Computed values

formula	symmetry	functional	bulk modulus [GPa]
Ti2VMoN4	P-6m2	PET-OMAD-S (machine-learned potential)	295
CaIn3	Pm-3m, cubic	PET-OMat-S (machine-learned potential)	37
SrYAuSe3	Cmcm, orthorhombic	PBEsol	53
GaAl3N3P	Amm2, orthorhombic	PBEsol	150
WSn2SSe5	P3m1, trigonal	rVV10	38
Ba3MgSe4	Pm-3m, cubic	vdW-DF3-opt1	43
Ti2Pt3	C2/m, monoclinic	PBEsol	225
NaScS2	P-3m1, trigonal	PBEsol	55
MgSrZn2O4	I-42m, tetragonal	PBEsol	99
Y3CuPd2In3	P-6, hexagonal	PBEsol	94
Ta2V2W3	R-3m, rhombohedral	SevenNet-0 (machine-learned potential)	250
ordered InP0.5Sb0.5	C2/m, monoclinic	PET-OMAD-S (machine-learned potential)	61
BaPtSeO6	P312, trigonal	PBEsol	110
Mg2Cd3S4Se	R3m, rhombohedral	MACE-MPA-0 (machine-learned potential)	50
Hg3Ga3TeSe2I3	P31m	rVV10	25
BaSrInRh3O8	R3m, rhombohedral	PBEsol	123